PET-MAD-S 1.6 (machine-learned potential) gives NbTa2Te6 (C2/m) (remark: without LO-TO splitting) a highest Γ-point phonon frequency of 239 cm-1.
PET-OMat-S (machine-learned potential) gives Cu3Pd2 (R-3m) (remark: without LO-TO splitting) a highest Γ-point phonon frequency of 246 cm-1.
MACE-MPA-0 (machine-learned potential) gives IrCo (C2/m) (remark: without LO-TO splitting) a highest Γ-point phonon frequency of 204 cm-1.
SevenNet-l3i5 (machine-learned potential) gives HfZrTiN3 (Imm2) (remark: without LO-TO splitting) a highest Γ-point phonon frequency of 515 cm-1.
MACE-MPA-0+D3(BJ) (machine-learned potential) gives BaO6SrZr2 (I-42m) (remark: without LO-TO splitting) a highest Γ-point phonon frequency of 763 cm-1.
PET-OMat-S (machine-learned potential) gives HfZrVN3 (P3m1) (remark: without LO-TO splitting) a highest Γ-point phonon frequency of 535 cm-1.
PET-MAD-S 1.6 (machine-learned potential) gives N2NbTa (Imm2) (remark: without LO-TO splitting) a highest Γ-point phonon frequency of 570 cm-1.
PBE+D3(BJ) gives MoTe4W (Cm) (remark: without LO-TO splitting) a highest Γ-point phonon frequency of 278 cm-1.
EAM (force field) predicts that AgCoCu (I4mm) (remark: without LO-TO splitting) has a highest Γ-point phonon frequency of 230 cm-1.
PET-MAD-S 1.6+D3(BJ) (machine-learned potential) predicts that Ga2Al3As5 (R3m) (remark: without LO-TO splitting) has a highest Γ-point phonon frequency of 392 cm-1.
PBEsol gives Li2NbO6Ta (R-3) (remark: without LO-TO splitting) a highest Γ-point phonon frequency of 888 cm-1.
PBEsol gives Hg5STe4 (Imm2) (remark: without LO-TO splitting) a highest Γ-point phonon frequency of 239 cm-1.
PBEsol gives CNNbTi (C2/m) (remark: without LO-TO splitting) a highest Γ-point phonon frequency of 669 cm-1.
PBEsol predicts that AlGaNP (P3m1) (remark: without LO-TO splitting) has a highest Γ-point phonon frequency of 543 cm-1.
PBEsol gives Ag2CoCu (C2/m) (remark: without LO-TO splitting) a highest Γ-point phonon frequency of 236 cm-1.
PET-MAD-S 1.6 (machine-learned potential) predicts that GaInS3 (R32) (remark: without LO-TO splitting) has a highest Γ-point phonon frequency of 361 cm-1.
PET-OMat-S+D3(BJ) (machine-learned potential) gives In4S3Te3 (Cm) (remark: without LO-TO splitting) a highest Γ-point phonon frequency of 295 cm-1.
PBEsol predicts that In2STe (Pmn21) (remark: without LO-TO splitting) has a highest Γ-point phonon frequency of 291 cm-1.
PBE predicts that Al2CTe (R3m) (remark: without LO-TO splitting) has a highest Γ-point phonon frequency of 673 cm-1.
PET-OMat-S (machine-learned potential) predicts that VTaC2 (P4/mmm) (remark: without LO-TO splitting) has a highest Γ-point phonon frequency of 674 cm-1.
PET-OMAD-S (machine-learned potential) predicts that AuCuIn8 (C222) (remark: without LO-TO splitting) has a highest Γ-point phonon frequency of 157 cm-1.
PET-OMat-S (machine-learned potential) predicts that Fe2MnNi3 (Pmmm) (remark: without LO-TO splitting) has a highest Γ-point phonon frequency of 277 cm-1.
MACE-MPA-0 (machine-learned potential) gives Pb6SeTe5 (P-3m1) (remark: without LO-TO splitting) a highest Γ-point phonon frequency of 148 cm-1.
PBEsol gives Al2AsP (R3m) (remark: without LO-TO splitting) a highest Γ-point phonon frequency of 417 cm-1.